Formula & Symmetry & Method & Result \\
\hline
TiV14Mo & Cmmm & r²SCAN & total magnetic moment per atom 0.00 μB per atom \\
WMoCo & Fddd & r²SCAN & density of states at the Fermi energy 0.68 per eV per atom \\